formula	symmetry	case	method	formation energy [eV]
hexagonal BaTiO3	P63/mmc	neutral Ti vacancy (site 2 of 2), 30-atom cell, from the pure elements	MACE-MPA-0 (machine-learned potential)	13.43